formula & space group & system & method & remark & result \\
\hline
Sr$_{2}$HfSe$_{4}$ & Pbam, orthorhombic & temperature: 300 & r²SCAN+rVV10 & - & lattice thermal conductivity along the most conductive direction at 300 K (BTE, r2SCAN) 2.49 W/m-K; lattice contribution to the thermal conductivity at 300 K (directional average, single isotope per element, r2SCAN + BTE) 1.57 W/m-K; Γ$_{4ph}$/Γ$_{total}$ of heat-carrying phonons at 300 K (r2SCAN, BTE) 14.8 %; phonon mean free path at 50% cumulative lattice thermal conductivity at 300 K (BTE, r2SCAN) 7.7 nm; BTE-calculated LTC along the a axis at 300 K using r2SCAN 1.33 W/m-K; b-axis κ$_{l}$ at T = 300 K obtained by solving the BTE with the r²SCAN functional 0.86 W/m-K \\
Zn2SnAs2Se & I-4m2 & temperature: 300 & r2SCAN & - & lattice thermal conductivity along the most conductive direction at 300 K (BTE, r2SCAN) 15.19 W/m-K; lattice contribution to the thermal conductivity at 300 K (directional average, single isotope per element, r2SCAN + BTE) 13.90 W/m-K; Γ$_{4ph}$/Γ$_{total}$ of heat-carrying phonons at 300 K (r2SCAN, BTE) 11.6 %; phonon mean free path at 50% cumulative lattice thermal conductivity at 300 K (BTE, r2SCAN) 163.0 nm; BTE-calculated LTC along the a axis at 300 K using r2SCAN 15.19 W/m-K; b-axis κ$_{l}$ at T = 300 K obtained by solving the BTE with the r²SCAN functional 15.19 W/m-K \\
rock-salt RaSe & Fm-3m & temperature: 300 & r2SCAN & - & lattice thermal conductivity along the most conductive direction at 300 K (BTE, r2SCAN) 4.82 W/m-K; lattice contribution to the thermal conductivity at 300 K (directional average, single isotope per element, r2SCAN + BTE) 4.84 W/m-K; Γ$_{4ph}$/Γ$_{total}$ of heat-carrying phonons at 300 K (r2SCAN, BTE) 13.1 %; phonon mean free path at 50% cumulative lattice thermal conductivity at 300 K (BTE, r2SCAN) 40.5 nm; BTE-calculated LTC along the a axis at 300 K using r2SCAN 4.82 W/m-K; b-axis κ$_{l}$ at T = 300 K obtained by solving the BTE with the r²SCAN functional 4.82 W/m-K \\
ZnGaGeN$_{3}$ & C222$_{1}$, orthorhombic & temperature: 300 & r2SCAN & - & lattice thermal conductivity along the most conductive direction at 300 K (BTE, r2SCAN) 76.59 W/m-K; lattice contribution to the thermal conductivity at 300 K (directional average, single isotope per element, r2SCAN + BTE) 79.24 W/m-K; Γ$_{4ph}$/Γ$_{total}$ of heat-carrying phonons at 300 K (r2SCAN, BTE) 3.3 %; phonon mean free path at 50% cumulative lattice thermal conductivity at 300 K (BTE, r2SCAN) 364.5 nm; BTE-calculated LTC along the a axis at 300 K using r2SCAN 72.14 W/m-K; b-axis κ$_{l}$ at T = 300 K obtained by solving the BTE with the r²SCAN functional 66.98 W/m-K \\
Tl$_{2}$LuSc$_{5}$Te$_{10}$ & C2/m, monoclinic & temperature: 300 & r2SCAN & - & lattice thermal conductivity along the most conductive direction at 300 K (BTE, r2SCAN) 0.64 W/m-K; lattice contribution to the thermal conductivity at 300 K (directional average, single isotope per element, r2SCAN + BTE) 0.42 W/m-K; Γ$_{4ph}$/Γ$_{total}$ of heat-carrying phonons at 300 K (r2SCAN, BTE) 19.4 %; phonon mean free path at 50% cumulative lattice thermal conductivity at 300 K (BTE, r2SCAN) 2.0 nm; BTE-calculated LTC along the a axis at 300 K using r2SCAN 0.22 W/m-K; b-axis κ$_{l}$ at T = 300 K obtained by solving the BTE with the r²SCAN functional 0.64 W/m-K \\
ScS$_{2}$ & C2/m, monoclinic & temperature: 300 & r2SCAN & - & lattice thermal conductivity along the most conductive direction at 300 K (BTE, r2SCAN) 10.15 W/m-K; lattice contribution to the thermal conductivity at 300 K (directional average, single isotope per element, r2SCAN + BTE) 7.85 W/m-K; Γ$_{4ph}$/Γ$_{total}$ of heat-carrying phonons at 300 K (r2SCAN, BTE) 9.3 %; phonon mean free path at 50% cumulative lattice thermal conductivity at 300 K (BTE, r2SCAN) 29.1 nm; BTE-calculated LTC along the a axis at 300 K using r2SCAN 3.73 W/m-K; b-axis κ$_{l}$ at T = 300 K obtained by solving the BTE with the r²SCAN functional 10.15 W/m-K \\
CdZnSe2 & P-4m2 & - & r²SCAN+rVV10 & - & lattice thermal conductivity along the most conductive direction at 300 K (BTE, r2SCAN) 6.96 W/m-K \\
YInTeSe & R3m, rhombohedral & temperature: 300 & r²SCAN+rVV10 & - & lattice thermal conductivity along the most conductive direction at 300 K (BTE, r2SCAN) 1.28 W/m-K; lattice contribution to the thermal conductivity at 300 K (directional average, single isotope per element, r2SCAN + BTE) 1.13 W/m-K; Γ$_{4ph}$/Γ$_{total}$ of heat-carrying phonons at 300 K (r2SCAN, BTE) 19.2 %; phonon mean free path at 50% cumulative lattice thermal conductivity at 300 K (BTE, r2SCAN) 8.2 nm; BTE-calculated LTC along the a axis at 300 K using r2SCAN 1.28 W/m-K; b-axis κ$_{l}$ at T = 300 K obtained by solving the BTE with the r²SCAN functional 1.28 W/m-K \\
Ag$_{2}$AuSn$_{5}$P$_{6}$ & I$\bar{4}$2m, tetragonal & temperature: 300 & r2SCAN & - & lattice thermal conductivity along the most conductive direction at 300 K (BTE, r2SCAN) 0.56 W/m-K; Γ$_{4ph}$/Γ$_{total}$ of heat-carrying phonons at 300 K (r2SCAN, BTE) 35.8 %; phonon mean free path at 50% cumulative lattice thermal conductivity at 300 K (BTE, r2SCAN) 12.3 nm; BTE-calculated LTC along the a axis at 300 K using r2SCAN 0.50 W/m-K; b-axis κ$_{l}$ at T = 300 K obtained by solving the BTE with the r²SCAN functional 0.50 W/m-K; c-axis lattice thermal conductivity at 300 K from the Boltzmann transport equation with r2SCAN 0.56 W/m-K \\
half-Heusler TiPtSn & F-43m & temperature: 300 & r2SCAN & - & lattice thermal conductivity along the most conductive direction at 300 K (BTE, r2SCAN) 18.92 W/m-K; lattice contribution to the thermal conductivity at 300 K (directional average, single isotope per element, r2SCAN + BTE) 19.43 W/m-K; Γ$_{4ph}$/Γ$_{total}$ of heat-carrying phonons at 300 K (r2SCAN, BTE) 4.5 %; phonon mean free path at 50% cumulative lattice thermal conductivity at 300 K (BTE, r2SCAN) 143.8 nm; BTE-calculated LTC along the a axis at 300 K using r2SCAN 18.92 W/m-K; b-axis κ$_{l}$ at T = 300 K obtained by solving the BTE with the r²SCAN functional 18.92 W/m-K \\
Sc$_{2}$Te$_{3}$ & Fddd, orthorhombic & temperature: 300 & r2SCAN & - & lattice thermal conductivity along the most conductive direction at 300 K (BTE, r2SCAN) 3.41 W/m-K; lattice contribution to the thermal conductivity at 300 K (directional average, single isotope per element, r2SCAN + BTE) 3.23 W/m-K; Γ$_{4ph}$/Γ$_{total}$ of heat-carrying phonons at 300 K (r2SCAN, BTE) 4.8 %; phonon mean free path at 50% cumulative lattice thermal conductivity at 300 K (BTE, r2SCAN) 79.0 nm; BTE-calculated LTC along the a axis at 300 K using r2SCAN 3.19 W/m-K; b-axis κ$_{l}$ at T = 300 K obtained by solving the BTE with the r²SCAN functional 3.41 W/m-K \\
open-framework Si (Si24) & Cmcm & - & r2SCAN & - & lattice thermal conductivity along the most conductive direction at 300 K (BTE, r2SCAN) 92.00 W/m-K \\
RbHgAlSe3 & P21/c & temperature: 300 & r2SCAN & - & lattice thermal conductivity along the most conductive direction at 300 K (BTE, r2SCAN) 0.55 W/m-K; lattice contribution to the thermal conductivity at 300 K (directional average, single isotope per element, r2SCAN + BTE) 0.34 W/m-K; Γ$_{4ph}$/Γ$_{total}$ of heat-carrying phonons at 300 K (r2SCAN, BTE) 20.0 %; phonon mean free path at 50% cumulative lattice thermal conductivity at 300 K (BTE, r2SCAN) 6.9 nm; BTE-calculated LTC along the a axis at 300 K using r2SCAN 0.28 W/m-K; b-axis κ$_{l}$ at T = 300 K obtained by solving the BTE with the r²SCAN functional 0.20 W/m-K \\
Ta$_{2}$V$_{4}$O$_{9}$ & P$\bar{3}$c1, trigonal & temperature: 300 & r2SCAN & without scattering by spins & lattice thermal conductivity along the most conductive direction at 300 K (BTE, r2SCAN) 13.45 W/m-K; lattice contribution to the thermal conductivity at 300 K (directional average, single isotope per element, r2SCAN + BTE) 12.34 W/m-K; BTE-calculated LTC along the a axis at 300 K using r2SCAN 11.71 W/m-K; b-axis κ$_{l}$ at T = 300 K obtained by solving the BTE with the r²SCAN functional 11.71 W/m-K; c-axis lattice thermal conductivity at 300 K from the Boltzmann transport equation with r2SCAN 13.45 W/m-K \\
chalcopyrite BeSnAs$_{2}$ & - & - & r2SCAN & - & lattice thermal conductivity along the most conductive direction at 300 K (BTE, r2SCAN) 26.69 W/m-K \\
Li$_{2}$CuTaSe$_{4}$ & P$\bar{4}$2m, tetragonal & temperature: 300 & r2SCAN & - & lattice thermal conductivity along the most conductive direction at 300 K (BTE, r2SCAN) 7.25 W/m-K; lattice contribution to the thermal conductivity at 300 K (directional average, single isotope per element, r2SCAN + BTE) 4.06 W/m-K; Γ$_{4ph}$/Γ$_{total}$ of heat-carrying phonons at 300 K (r2SCAN, BTE) 27.6 %; phonon mean free path at 50% cumulative lattice thermal conductivity at 300 K (BTE, r2SCAN) 66.1 nm; BTE-calculated LTC along the a axis at 300 K using r2SCAN 2.38 W/m-K; b-axis κ$_{l}$ at T = 300 K obtained by solving the BTE with the r²SCAN functional 2.38 W/m-K \\
K3TlZn2Si2Te8 & P222 & temperature: 300 & r2SCAN & - & lattice thermal conductivity along the most conductive direction at 300 K (BTE, r2SCAN) 0.78 W/m-K; lattice contribution to the thermal conductivity at 300 K (directional average, single isotope per element, r2SCAN + BTE) 0.43 W/m-K; Γ$_{4ph}$/Γ$_{total}$ of heat-carrying phonons at 300 K (r2SCAN, BTE) 26.8 %; phonon mean free path at 50% cumulative lattice thermal conductivity at 300 K (BTE, r2SCAN) 2.6 nm; BTE-calculated LTC along the a axis at 300 K using r2SCAN 0.22 W/m-K; b-axis κ$_{l}$ at T = 300 K obtained by solving the BTE with the r²SCAN functional 0.25 W/m-K \\
Li$_{2}$Ti$_{2}$CoIrSi$_{2}$ & I$\bar{4}$2d, tetragonal & temperature: 300 & r2SCAN & - & lattice thermal conductivity along the most conductive direction at 300 K (BTE, r2SCAN) 11.74 W/m-K; lattice contribution to the thermal conductivity at 300 K (directional average, single isotope per element, r2SCAN + BTE) 11.86 W/m-K; Γ$_{4ph}$/Γ$_{total}$ of heat-carrying phonons at 300 K (r2SCAN, BTE) 2.0 %; phonon mean free path at 50% cumulative lattice thermal conductivity at 300 K (BTE, r2SCAN) 90.8 nm; BTE-calculated LTC along the a axis at 300 K using r2SCAN 11.74 W/m-K; b-axis κ$_{l}$ at T = 300 K obtained by solving the BTE with the r²SCAN functional 11.74 W/m-K \\
InCTe & P-6m2 & temperature: 300 & r²SCAN+rVV10 & without scattering by electrons & lattice thermal conductivity along the most conductive direction at 300 K (BTE, r2SCAN) 83.84 W/m-K; lattice contribution to the thermal conductivity at 300 K (directional average, single isotope per element, r2SCAN + BTE) 62.43 W/m-K; BTE-calculated LTC along the a axis at 300 K using r2SCAN 83.84 W/m-K; b-axis κ$_{l}$ at T = 300 K obtained by solving the BTE with the r²SCAN functional 83.84 W/m-K; c-axis lattice thermal conductivity at 300 K from the Boltzmann transport equation with r2SCAN 0.70 W/m-K \\
Al2GeO5 & C2/c & temperature: 300 & r2SCAN & - & lattice thermal conductivity along the most conductive direction at 300 K (BTE, r2SCAN) 17.39 W/m-K; lattice contribution to the thermal conductivity at 300 K (directional average, single isotope per element, r2SCAN + BTE) 15.82 W/m-K; Γ$_{4ph}$/Γ$_{total}$ of heat-carrying phonons at 300 K (r2SCAN, BTE) 2.9 %; phonon mean free path at 50% cumulative lattice thermal conductivity at 300 K (BTE, r2SCAN) 50.6 nm; BTE-calculated LTC along the a axis at 300 K using r2SCAN 15.79 W/m-K; b-axis κ$_{l}$ at T = 300 K obtained by solving the BTE with the r²SCAN functional 14.27 W/m-K \\
RbTaN$_{2}$ & Pna2$_{1}$, orthorhombic & temperature: 300 & r2SCAN & - & lattice thermal conductivity along the most conductive direction at 300 K (BTE, r2SCAN) 1.96 W/m-K; lattice contribution to the thermal conductivity at 300 K (directional average, single isotope per element, r2SCAN + BTE) 1.62 W/m-K; Γ$_{4ph}$/Γ$_{total}$ of heat-carrying phonons at 300 K (r2SCAN, BTE) 22.9 %; phonon mean free path at 50% cumulative lattice thermal conductivity at 300 K (BTE, r2SCAN) 3.9 nm; BTE-calculated LTC along the a axis at 300 K using r2SCAN 1.32 W/m-K; b-axis κ$_{l}$ at T = 300 K obtained by solving the BTE with the r²SCAN functional 1.96 W/m-K \\
OsSi$_{2}$S$_{2}$ & P2$_{1}$/c, monoclinic & temperature: 300 & r2SCAN & - & lattice thermal conductivity along the most conductive direction at 300 K (BTE, r2SCAN) 29.10 W/m-K; lattice contribution to the thermal conductivity at 300 K (directional average, single isotope per element, r2SCAN + BTE) 26.81 W/m-K; Γ$_{4ph}$/Γ$_{total}$ of heat-carrying phonons at 300 K (r2SCAN, BTE) 2.0 %; phonon mean free path at 50% cumulative lattice thermal conductivity at 300 K (BTE, r2SCAN) 195.1 nm; BTE-calculated LTC along the a axis at 300 K using r2SCAN 27.20 W/m-K; b-axis κ$_{l}$ at T = 300 K obtained by solving the BTE with the r²SCAN functional 29.10 W/m-K \\
Cs$_{4}$Zn$_{7}$Sn$_{6}$Sb$_{10}$ & R3c, rhombohedral & temperature: 300 & r2SCAN & - & lattice thermal conductivity along the most conductive direction at 300 K (BTE, r2SCAN) 1.24 W/m-K; lattice contribution to the thermal conductivity at 300 K (directional average, single isotope per element, r2SCAN + BTE) 1.22 W/m-K; Γ$_{4ph}$/Γ$_{total}$ of heat-carrying phonons at 300 K (r2SCAN, BTE) 11.0 %; phonon mean free path at 50% cumulative lattice thermal conductivity at 300 K (BTE, r2SCAN) 57.0 nm; BTE-calculated LTC along the a axis at 300 K using r2SCAN 1.20 W/m-K; b-axis κ$_{l}$ at T = 300 K obtained by solving the BTE with the r²SCAN functional 1.20 W/m-K \\
CsRb5BaSi8O20 & Pm & temperature: 300 & r2SCAN & - & lattice thermal conductivity along the most conductive direction at 300 K (BTE, r2SCAN) 0.54 W/m-K; lattice contribution to the thermal conductivity at 300 K (directional average, single isotope per element, r2SCAN + BTE) 0.50 W/m-K; Γ$_{4ph}$/Γ$_{total}$ of heat-carrying phonons at 300 K (r2SCAN, BTE) 20.0 %; phonon mean free path at 50% cumulative lattice thermal conductivity at 300 K (BTE, r2SCAN) 1.4 nm; BTE-calculated LTC along the a axis at 300 K using r2SCAN 0.49 W/m-K; b-axis κ$_{l}$ at T = 300 K obtained by solving the BTE with the r²SCAN functional 0.54 W/m-K \\